The (10-10) surface plane of hcp Ba [P63/mmc, no. 194] was studied in r2SCAN, where its workfunction equals 2.3 eV. In the lab, Ba (bcc (A2), Im-3m) shows a work function of 2.56 eV (photoelectric). The (201) surface plane of TbPt2CuGa2 [Cmmm, no. 65] was studied in r2SCAN, where its workfunction equals 4.3 eV. Within r2SCAN, the (021) surface of Nd3Ir [Pnma] is found to have a workfunction of 3.0 eV. The (101) surface of CaPtAl [Pnma] was studied in r2SCAN, where its workfunction equals 2.8 eV. The (010) surface plane of La5Bi4Se [Immm, no. 71] was studied in r²SCAN+rVV10, where its workfunction equals 3.4 eV. The (150) surface plane of V3SiC [Cmcm, no. 63] was studied in r²SCAN+rVV10, where its workfunction equals 4.3 eV. The (22-1) surface plane of BaTl8 [I4/mmm, no. 139] was studied in r²SCAN+rVV10, where its workfunction equals 3.4 eV. Within rev-vdW-DF2, the (10-1) surface plane of high-pressure monoclinic NbS3 is found to have a workfunction of 5.2 eV.